DFT results

- MgAuGa [No. 189], NSP calculation: r²SCAN shear elastic modulus 34 GPa, tensile modulus 90 GPa
- Zr2Nb3Sb3 [No. 193]: GGA-PBE largest atom-resolved magnetic moment 0.06 μB, volume magnetization μ0M 0.02 T, abs((N_↑ − N_↓)/(N_↑ + N_↓)) at EF 7 %, ferromagnetic stabilization energy relative to the lowest competing magnetic order 1 meV per magnetic atom
- manganese(II) oxide [No. 119]: r2SCAN+rVV10 ρ 4.67 g/cm^3, decomposition energy (negative if stable) -77 meV/atom, cohesion energy 5.09 eV atom⁻¹; vs experiment: MnO (Fm-3m): density = 5.4 g/cm³ (given as specific gravity), cohesive energy = 915.1 kJ/mol (298.15 K, atomisation enthalpy at 298 K)
- VClF2 [No. 141]: r²SCAN largest atom-resolved magnetic moment 1.51 μB, volume magnetization μ0M 0.30 T, ferromagnetic stabilization energy relative to the lowest competing magnetic order 13 meV per magnetic atom